Computed values

Task: estimate the DFT-PBE result for a neutral K interstitial in K2HCl in R-3m (28-atom cell) (remark: doubtful: the moment doesn't fit the electron count, so bands are partly filled on this k-mesh).
Answer: total spin moment ms of the cell 0.749 Bohr magnetons and largest local magnetic moment (spin contribution) 0.019 Bohr magnetons

Q: What does DFT-PBE give for the (001) surface of orthorhombic Bi2Se3 in Pnma (17.1 Å film)?
A: The conduction band minimum below the vacuum level is 4.3 eV.

Q: What does PET-MAD-S 1.6 (machine-learned potential) give for ordered In0.5Ga0.5BSb2 in Cm, monoclinic?
A: The volume per atom is 24 Å3/atom.

Task: estimate the DFT (LDA) result for the (110) surface of L10 FePt in P4/mmm (7.6 Å film).
Answer: density of electronic states g(E) within roughly 0.2 eV on either side of the Fermi level 1.167 states/eV per atom and largest local magnetic moment (spin contribution) 2.989 Bohr magnetons

Task: estimate the PBE+D3(BJ) result for ZrSe2 in P-3m1, trigonal.
Answer: volume per atom 24 Å3/atom

Task: estimate the PET-OMat-S (machine-learned potential) result for Hf4Ti3IrSi8 in Pm, monoclinic.
Answer: ΔHf -0.7 eV atom⁻¹

Q: What does DFT (LDA) give for a neutral Se-on-W antisite in WSeTe in P-3m1 (24-atom cell, from the pure elements) (remark: doubtful: it includes the strain energy of another functional's geometry)?
A: The E_f is 3.2 eV.

Task: estimate the DFT (r2SCAN) result for a neutral As vacancy (next to 2 Al) in Ba3AlAs3 in Cmce (28-atom cell, from the pure elements) (remark: doubtful: it includes the strain energy of another functional's geometry).
Answer: E_f 3.3 eV

Q: What does revPBE+D3 give for the (100) surface of Au3In in Pmmn (9.4 Å film)?
A: The density of electronic states g(E) within roughly 0.2 eV on either side of the Fermi level is 0.371 states/eV per atom.

Task: estimate the DFT (r2SCAN) result for a neutral Si-site vacancy (V_Si) (site 1 of 4) in Ca3LaSi8 in P-4m2, tetragonal (24 atoms per supercell).
Answer: mean outward displacement of first-shell atoms from the defect site -0.071 Å and maximum atomic displacement in the host lattice 0.110 Å

Task: estimate the DFT-PBEsol result for LaRhGe3 in I4mm, tetragonal.
Answer: density of electronic states g(E) within roughly 0.2 eV on either side of the Fermi level 0.316 states/eV per atom

Task: estimate the DFT-PBE result for ordered BaZr0.5Ti0.5O3 in P4mm, tetragonal.
Answer: volume per atom 14 Å3/atom

Q: What does HSE06@PBE give for a neutral Si-site vacancy (V_Si) in ordered Ge0.5Si0.5O2 in P21, monoclinic (24 atoms per supercell)?
A: The theoretical largest spacing between adjacent energy levels near the Fermi level is 2.055 eV, the theoretical E_LUMO − E_HOMO is 2.016 eV, the total spin moment ms of the cell is 4 Bohr magnetons and the largest local magnetic moment (spin contribution) is 0.572 Bohr magnetons.

Experimentally, SnO2 (P42/mnm) has an electron affinity of 5 eV.
Task: estimate the HSE03 result for the (010) facet of SnO2 in Pbca, orthorhombic (9.7 Å thick film).
Answer: conduction band minimum below the vacuum level 6.2 eV

Task: estimate the PBE+D3(BJ) result for P substituting for S (site 3 of 3) in NbSn2S6 in P-3m1 (1 in 24).
Answer: substitution energy 1.5 eV

Task: estimate the DFT-PBE result for Sn4As3 in R-3m (remark: doubtful: the average over energy may be far from the value at the Fermi level itself, and can even change the other way).
Answer: density of electronic states g(E) within roughly 0.4 eV on either side of the Fermi level 0.349 states/eV per atom